Simulation summary

[MEAM (force field)] Mn5Fe in Cmmm (remark: without LO-TO splitting): top zone-centre optical mode = 202 cm⁻¹
[PET-OMat-S (machine-learned potential)] Mn5FeCo6 in Cmmm (remark: without LO-TO splitting): top zone-centre optical mode = 302 cm⁻¹
[PBEsol] RhPt5 in P4/mmm (remark: without LO-TO splitting): top zone-centre optical mode = 215 cm⁻¹
[PET-OMAD-S (machine-learned potential)] La4ZnAl2 in R-3m (remark: without LO-TO splitting): top zone-centre optical mode = 241 cm⁻¹